tetragonal Ba3Y2O6 (I4/mmm, tetragonal) by r2SCAN -> calculated band gap 3.00 eV